Compound, System, Theory, Remark, Calculated band gap (counting any defect levels) [eV]
"scandium and vanadium co-doped ZrO2, monoclinic P21/c polymorph, 6.25% and 6.25% of cation sites respectively", "stress-free, one quasi-random Zr28Sc2V2O64 cell", HSE06 hybrid DFT, not checked against measurements, 3.59